DFT results

With DFT-HSE06, we obtain for interstitial Fe in α-Al2O3 (R-3c) (charge +3, spin 1/2, about Ci symmetry) a total spin population on the Al atoms of 0.00 electrons, a total spin population on the Fe atoms of 0.97 electrons and a total spin population on the O atoms of 0.02 electrons.
Calculations on a defect pair of a substitutional aluminum impurity at the hafnium site and a substitutional fluorine impurity at the oxygen site in monoclinic hafnium dioxide (P21/c) (charge +1, spin 1/2, on the O site with 3 Hf at a mean 2.08 Å, about C1 symmetry) with PBEsol on HSE06 geometries (remark: a lower, rearranged state exists) yield a total spin population on the Al atoms of 0.00 electrons, a total spin population on the F atoms of 0.00 electrons, a total spin population on the Hf atoms of -0.02 electrons and a total spin population on the O atoms of 1.02 electrons.
With r2SCAN on HSE06 geometries, we obtain for an aluminum-on-nitrogen antisite in wurtzite aluminum nitride (P63mc) (charge +1, spin 3/2, about C3v symmetry) a total spin population on the Al atoms of 2.14 electrons and a total spin population on the N atoms of 0.86 electrons.
Calculations on a defect pair of a substitutional aluminum impurity at the silicon site and an oxygen vacancy in low quartz (silicon dioxide) (charge 0, spin 1/2, about C1 symmetry) with r2SCAN on HSE06 geometries (remark: this charge is never the stable one) yield a total spin population on the Al atoms of 0.15 electrons, a total spin population on the O atoms of 0.28 electrons and a total spin population on the Si atoms of 0.57 electrons.